Calculated properties

Nb2Al3 (space group Fdd2), (100) surface by DFT-r2SCAN -> vacuum work function 4.22 eV
Rh6AgGa5 (001) surface (space group Cmmm) by DFT-r2SCAN -> vacuum work function 4.15 eV
Ti4N (110) surface (space group Cmmm) by r²SCAN+rVV10 -> vacuum work function 3.97 eV
La2IrCu3 (101) surface (space group Fmmm) by DFT-r2SCAN -> vacuum work function 2.72 eV
Fe8Co (211) surface (space group I4/mmm) by DFT-r2SCAN -> vacuum work function 4.25 eV
Pd5Pt5In2 (311) surface (space group C2/m) by DFT-r2SCAN -> vacuum work function 5.12 eV
CaPt2Zn4 (space group P42/mnm), (100) surface by DFT-r2SCAN -> vacuum work function 3.31 eV
CaAg2Bi2 (space group Cmcm), (021) surface by r²SCAN+rVV10 -> vacuum work function 4.34 eV
CuAl8 (411) surface (space group I4/mmm) by DFT-r2SCAN -> vacuum work function 4.19 eV
LaGaBiSb (space group C2221), (130) surface by r²SCAN+rVV10 -> vacuum work function 4.06 eV
ScRh4Si2 (210) surface (space group Pnma) by DFT-r2SCAN -> vacuum work function 3.93 eV
Ce2Ni21B6 (110) surface (space group Fm-3m), nonmagnetic calculation by DFT-r2SCAN -> vacuum work function 4.46 eV